Formula  Method  Remark  Result
AsSe glass (atomic ratio As:Se = 9:91)  r2SCAN+rVV10  a learned potential made the glass  harmonic heat capacity (500 K) 0.312 J/(g K); harmonic heat capacity (600 K) 0.314 J/(g K)
Zr–La–Hf–O glass (26 at.% Zr, 5.5 at.% La, 2.7 at.% Hf and 65.8 at.% O)  r2SCAN+rVV10  a learned potential made the glass  harmonic heat capacity (100 K) 0.167 J/(g K); harmonic heat capacity (150 K) 0.258 J/(g K); harmonic heat capacity (200 K) 0.327 J/(g K); harmonic heat capacity (250 K) 0.377 J/(g K); harmonic heat capacity (300 K) 0.412 J/(g K); harmonic heat capacity (400 K) 0.457 J/(g K)
glassy MoSi (atomic ratio Mo:Si = 63:37)  r2SCAN  a learned potential made the glass  harmonic heat capacity (500 K) 0.337 J/(g K); harmonic heat capacity (600 K) 0.341 J/(g K)
Sn–Ga–Al–O glass (19.8 at.% Sn, 10.5 at.% Ga, 5.8 at.% Al and 64 at.% O)  r2SCAN+rVV10  a learned potential made the glass  harmonic heat capacity (500 K) 0.515 J/(g K); harmonic heat capacity (600 K) 0.534 J/(g K)
glassy LaTiCaW (atomic ratio La:Ti:Ca:W = 44:26:24:6)  r2SCAN  a learned potential made the glass; the alloy has partly unmixed  harmonic heat capacity (100 K) 0.211 J/(g K); harmonic heat capacity (150 K) 0.237 J/(g K); harmonic heat capacity (200 K) 0.248 J/(g K); harmonic heat capacity (250 K) 0.254 J/(g K); harmonic heat capacity (300 K) 0.257 J/(g K); harmonic heat capacity (400 K) 0.260 J/(g K)
Sn–In–Ga–O glass (16.5 at.% Sn, 11.7 at.% In, 8.4 at.% Ga and 63.3 at.% O)  r2SCAN+rVV10  a learned potential made the glass  harmonic heat capacity (100 K) 0.165 J/(g K); harmonic heat capacity (150 K) 0.244 J/(g K); harmonic heat capacity (200 K) 0.306 J/(g K); harmonic heat capacity (250 K) 0.353 J/(g K); harmonic heat capacity (300 K) 0.387 J/(g K); harmonic heat capacity (400 K) 0.430 J/(g K)
Si–Ca–Zr–O–N glass (26.1 at.% Si, 9.4 at.% Ca, 5.3 at.% Zr, 33.2 at.% O and 26 at.% N)  r2SCAN+rVV10  a learned potential made the glass  harmonic heat capacity (500 K) 0.818 J/(g K); harmonic heat capacity (600 K) 0.864 J/(g K)
Si–B–Ba–O–N glass (23.8 at.% Si, 10.4 at.% B, 4.2 at.% Ba, 49.9 at.% O and 11.7 at.% N)  r2SCAN+rVV10  a learned potential made the glass  harmonic heat capacity (100 K) 0.240 J/(g K); harmonic heat capacity (150 K) 0.360 J/(g K); harmonic heat capacity (200 K) 0.463 J/(g K); harmonic heat capacity (250 K) 0.552 J/(g K); harmonic heat capacity (300 K) 0.628 J/(g K); harmonic heat capacity (400 K) 0.746 J/(g K)
amorphous Si50Na35K15 oxide  r2SCAN+rVV10  a learned potential made the glass; the cells have voids  harmonic heat capacity (500 K) 0.981 J/(g K); harmonic heat capacity (600 K) 1.03 J/(g K)
Hf–Si–Mg–Ti–O glass (16 at.% Hf, 9.9 at.% Si, 6.4 at.% Mg, 3.2 at.% Ti and 64.5 at.% O)  r2SCAN+rVV10  a learned potential made the glass  harmonic heat capacity (100 K) 0.152 J/(g K); harmonic heat capacity (150 K) 0.234 J/(g K); harmonic heat capacity (200 K) 0.300 J/(g K); harmonic heat capacity (250 K) 0.351 J/(g K); harmonic heat capacity (300 K) 0.391 J/(g K); harmonic heat capacity (400 K) 0.445 J/(g K)
GeAsTe glass (atomic ratio Ge:As:Te = 8:39:53)  r2SCAN+rVV10  a learned potential made the glass  harmonic heat capacity (100 K) 0.186 J/(g K); harmonic heat capacity (150 K) 0.213 J/(g K); harmonic heat capacity (200 K) 0.225 J/(g K); harmonic heat capacity (250 K) 0.231 J/(g K); harmonic heat capacity (300 K) 0.234 J/(g K); harmonic heat capacity (400 K) 0.238 J/(g K)
glassy FeNiB (atomic ratio Fe:Ni:B = 77:9:14)  r2SCAN  a learned potential made the glass; some cells are partly ordered  harmonic heat capacity (100 K) 0.235 J/(g K); harmonic heat capacity (150 K) 0.330 J/(g K); harmonic heat capacity (200 K) 0.385 J/(g K); harmonic heat capacity (250 K) 0.418 J/(g K); harmonic heat capacity (300 K) 0.439 J/(g K); harmonic heat capacity (400 K) 0.464 J/(g K)
Si–Y–Sr–O glass (24.3 at.% Si, 8.6 at.% Y, 2.9 at.% Sr and 64.3 at.% O)  r2SCAN+rVV10  a learned potential made the glass  harmonic heat capacity (100 K) 0.237 J/(g K); harmonic heat capacity (150 K) 0.357 J/(g K); harmonic heat capacity (200 K) 0.454 J/(g K); harmonic heat capacity (250 K) 0.532 J/(g K); harmonic heat capacity (300 K) 0.595 J/(g K); harmonic heat capacity (400 K) 0.689 J/(g K)
GePTeSe glass (atomic ratio Ge:P:Te:Se = 10:5:7:78)  r2SCAN+rVV10  a learned potential made the glass  harmonic heat capacity (500 K) 0.308 J/(g K); harmonic heat capacity (600 K) 0.310 J/(g K)
amorphous As20Ge15Se45Te20  r2SCAN+rVV10  a learned potential made the glass  harmonic heat capacity (100 K) 0.204 J/(g K); harmonic heat capacity (150 K) 0.241 J/(g K); harmonic heat capacity (200 K) 0.258 J/(g K); harmonic heat capacity (250 K) 0.268 J/(g K); harmonic heat capacity (300 K) 0.273 J/(g K); harmonic heat capacity (400 K) 0.279 J/(g K)
amorphous In41Zn40Hf19 oxide  r2SCAN+rVV10  a learned potential made the glass  harmonic heat capacity (500 K) 0.421 J/(g K); harmonic heat capacity (600 K) 0.433 J/(g K)
Al–Si–B–O glass (20 at.% Al, 11 at.% Si, 6.8 at.% B and 62.2 at.% O)  r2SCAN+rVV10  a learned potential made the glass  harmonic heat capacity (500 K) 1.03 J/(g K); harmonic heat capacity (600 K) 1.10 J/(g K)
amorphous Ge41S59  r2SCAN+rVV10  a learned potential made the glass  harmonic heat capacity (100 K) 0.275 J/(g K); harmonic heat capacity (150 K) 0.360 J/(g K); harmonic heat capacity (200 K) 0.410 J/(g K); harmonic heat capacity (250 K) 0.441 J/(g K); harmonic heat capacity (300 K) 0.460 J/(g K); harmonic heat capacity (400 K) 0.481 J/(g K)
amorphous Ge36Te35Se29  r2SCAN+rVV10  a learned potential made the glass  harmonic heat capacity (500 K) 0.262 J/(g K); harmonic heat capacity (600 K) 0.263 J/(g K)
glassy FeMoP (atomic ratio Fe:Mo:P = 69:7:24)  r2SCAN  a learned potential made the glass  harmonic heat capacity (100 K) 0.239 J/(g K); harmonic heat capacity (150 K) 0.329 J/(g K); harmonic heat capacity (200 K) 0.379 J/(g K); harmonic heat capacity (250 K) 0.408 J/(g K); harmonic heat capacity (300 K) 0.426 J/(g K); harmonic heat capacity (400 K) 0.445 J/(g K)
SiC0.163 glass (2.431 g/cm3)  r2SCAN+rVV10  a learned potential made the glass  harmonic heat capacity (100 K) 0.275 J/(g K); harmonic heat capacity (150 K) 0.446 J/(g K); harmonic heat capacity (200 K) 0.576 J/(g K); harmonic heat capacity (250 K) 0.669 J/(g K); harmonic heat capacity (300 K) 0.736 J/(g K); harmonic heat capacity (400 K) 0.819 J/(g K)
amorphous Si95Zr5 oxynitride with 95% N  r2SCAN+rVV10  a learned potential made the glass  harmonic heat capacity (500 K) 0.900 J/(g K); harmonic heat capacity (600 K) 0.966 J/(g K)
glassy CoMoBP (atomic ratio Co:Mo:B:P = 69:6:5:20)  r2SCAN  a learned potential made the glass  harmonic heat capacity (500 K) 0.448 J/(g K); harmonic heat capacity (600 K) 0.454 J/(g K)
Si–Al–O–N glass (26.5 at.% Si, 11.4 at.% Al, 45.9 at.% O and 16.1 at.% N)  r2SCAN+rVV10  a learned potential made the glass  harmonic heat capacity (500 K) 0.978 J/(g K); harmonic heat capacity (600 K) 1.04 J/(g K)
amorphous Si83Zn17 oxide  r2SCAN+rVV10  a learned potential made the glass; the cells have voids  harmonic heat capacity (500 K) 0.880 J/(g K); harmonic heat capacity (600 K) 0.935 J/(g K)
amorphous Si51La36Al13 oxide  r2SCAN+rVV10  a learned potential made the glass  harmonic heat capacity (500 K) 0.599 J/(g K); harmonic heat capacity (600 K) 0.629 J/(g K)
Al–P–Si–B–O glass (25.2 at.% Al, 5.2 at.% P, 4.1 at.% Si, 2.6 at.% B and 62.9 at.% O)  r2SCAN+rVV10  a learned potential made the glass  harmonic heat capacity (500 K) 1.01 J/(g K); harmonic heat capacity (600 K) 1.07 J/(g K)
Al–Ti–O glass (18.2 at.% Al, 18.2 at.% Ti and 63.6 at.% O)  r2SCAN+rVV10  a learned potential made the glass  harmonic heat capacity (500 K) 0.896 J/(g K); harmonic heat capacity (600 K) 0.937 J/(g K)
GeSbTe glass (atomic ratio Ge:Sb:Te = 34:31:35)  r2SCAN+rVV10  a learned potential made the glass  harmonic heat capacity (100 K) 0.181 J/(g K); harmonic heat capacity (150 K) 0.206 J/(g K); harmonic heat capacity (200 K) 0.217 J/(g K); harmonic heat capacity (250 K) 0.222 J/(g K); harmonic heat capacity (300 K) 0.225 J/(g K); harmonic heat capacity (400 K) 0.229 J/(g K)
Zr–Y–O glass (22.7 at.% Zr, 12.8 at.% Y and 64.5 at.% O)  r2SCAN+rVV10  a learned potential made the glass  harmonic heat capacity (500 K) 0.532 J/(g K); harmonic heat capacity (600 K) 0.548 J/(g K)
Zr–Ti–Al–Hf–O glass (10.8 at.% Zr, 9.8 at.% Ti, 9.1 at.% Al, 5.2 at.% Hf and 65.2 at.% O)  r2SCAN+rVV10  a learned potential made the glass  harmonic heat capacity (100 K) 0.174 J/(g K); harmonic heat capacity (150 K) 0.283 J/(g K); harmonic heat capacity (200 K) 0.372 J/(g K); harmonic heat capacity (250 K) 0.440 J/(g K); harmonic heat capacity (300 K) 0.491 J/(g K); harmonic heat capacity (400 K) 0.557 J/(g K)
Si:H glass (55 at.% Si and 45 at.% H, 2.042 g/cm3)  r2SCAN+rVV10  a learned potential made the glass  harmonic heat capacity (500 K) 1.16 J/(g K); harmonic heat capacity (600 K) 1.23 J/(g K)